DFT results

Task: estimate the HSE06 hybrid DFT result for L12 AlNi₃ (-0.8% uniaxial strain parallel to [111]).
Answer: computed band gap 0.0 eV
In experiments on unstrained AlNi3 (Cu3Au type, Pm-3m), the band gap is 0 eV (a metal, no gap).

Q: What does r2SCAN meta-GGA give for tetragonal Cu₅GaZn₄ (space group P4/mmm, no. 123)?
A: The D_calc is 8.568 g/cm³, the mean distance to the closest neighbouring atom is 2.534 Å, the unit-cell edge length a is 2.985 Å, the unit-cell edge length c is 14.11 Å and the average of the 14 shortest interatomic distances from the Ga site is 2.723 Å.

Task: estimate the DFT (PBEsol) result for tetragonal Al₃La₂Zn₅ (space group P4̄m2, no. 115).
Answer: frequency of the lowest Γ-point optical mode (negative values denote imaginary frequencies) 57.48 1/cm

Task: estimate the r2SCAN meta-GGA result for ScHfAu4Si2 (space group Amm2) (on the lattice of ScHfPt4Si2).
Answer: Debye temperature (elastic) 292.5 K

Task: estimate the HSE06 hybrid DFT result for trigonal Hf₂Se₃Te₃Ti (space group P3m1, no. 156).
Answer: average DOS within approximately ±0.2 eV of the Fermi level 0.142 states/eV per atom

Task: estimate the EAM (force field) result for rhombohedral AlCu₄Ni₂ (space group R3m, no. 160) ((0001) biaxial strain, ε = -2.4%).
Answer: strain energy 11.02 meV/atom and mean in-plane normal stress in the tension-positive convention -6.709 GPa

Q: What does MACE-MPA-0 (machine-learned potential) give for trigonal Al₂Ga₂NP₃ (space group P3m1, no. 156) (+3% uniaxial strain parallel to [0001])?
A: The strain energy is 8.134 meV/atom and the uniaxial stress (+ tensile, − compressive) is 4.690 GPa.

Task: estimate the r2SCAN meta-GGA result for Sr2OsBiO6 (space group R-3).
Answer: bulk modulus K 138 GPa

Task: estimate the MACE-MPA-0 (machine-learned potential) result for tetragonal AgKNa₂O₂ (space group I4/mmm, no. 139).
Answer: arithmetic mean of the Voigt and Reuss shear moduli 9.17 GPa, modulus of elasticity (Hill average) 25.14 GPa, c11 52.51 GPa, c12 17.50 GPa, c13 24.66 GPa and c33 55.04 GPa

Q: What does r²SCAN+rVV10 give for C8H8OSe2 (space group P-1) (remark: doubtful: it includes the strain energy of another functional's geometry)?
A: The formation energy per atom is -0.1 eV atom⁻¹.

Task: estimate the PET-OMat-S (machine-learned potential) result for trigonal C₂Se₂SnTi₃ (space group P3m1, no. 156).
Answer: formation energy per atom -0.6 eV atom⁻¹

Task: estimate the r²SCAN+D3(BJ) result for Hf3TiS2Se6 (space group C2/m).
Answer: average volume per atom 24 Å3/atom